First-principles data

- orthorhombic Ca₄Bi₂PN in No. 38: LDA+SOC (remark: doubtful: it includes the strain energy of another functional's geometry) ΔE_f -0.88 eV/atom
- orthorhombic MgHf₂O₅ in No. 63: DFT (r2SCAN) (remark: doubtful: it includes the strain energy of another functional's geometry) ΔE_f -3.67 eV/atom